First-principles data

A15 niobium stannide in #223, Mössbauer hyperfine parameters of 119Sn by r²SCAN => δ(Sn) relative to CaSnO3 or SnO2 1.39 mm/s, tin quadrupole splitting Δ 0.00 mm/s
SnZr4SbN2 in #187, Mössbauer hyperfine parameters of 119Sn by r²SCAN => δ(Sn) relative to CaSnO3 or SnO2 2.03 mm/s, tin quadrupole splitting Δ 2.28 mm/s, electric field gradient (EFG) Vzz at tin nuclei -27.5 ×10²¹ V/m², Sn quadrupolar asymmetry parameter ηQ 0.00
MoSnF6 in #2, Mössbauer hyperfine parameters of 119Sn by r²SCAN => δ(Sn) relative to CaSnO3 or SnO2 4.61 mm/s, tin quadrupole splitting Δ 0.49 mm/s, electric field gradient (EFG) Vzz at tin nuclei -5.84 ×10²¹ V/m², Sn quadrupolar asymmetry parameter ηQ 0.16
SnInLiSe4 in #82, Mössbauer hyperfine parameters of 119Sn by r2SCAN+rVV10 => δ(Sn) relative to CaSnO3 or SnO2 1.54 mm/s, tin quadrupole splitting Δ -0.15 mm/s, electric field gradient (EFG) Vzz at tin nuclei 1.78 ×10²¹ V/m², Sn quadrupolar asymmetry parameter ηQ 0.00